First-principles data

According to ωB97X-D3(BJ), the metathesis reaction ZrH2F2 + SiH4 → ZrH3F + SiH3F in the gas phase has a Zr-F distance (reacting bond in the first reactant) of 1.89 Å, a Zr-F Mayer bond order (reacting bond in the first reactant) of 0.96, a Hirshfeld charge on the Zr in the first reactant of 0.87 e, a Si-H distance (reacting bond in the second reactant) of 1.48 Å, a Si-H Mayer bond order (reacting bond in the second reactant) of 0.96 and a Hirshfeld charge on the Si in the second reactant of 0.29 e.